ZnTe (F-43m) with Al on 3.12% of the Zn sites (5.6×10²⁰ cm⁻³), periodic array of neutral dopants, at the undoped r2SCAN+rVV10 lattice, no spin-orbit coupling by HSE06 on r²SCAN geometries (remark: not checked against measurements; the sampled k-points may miss some valleys) → Fermi level relative to the conduction band minimum 0.625 eV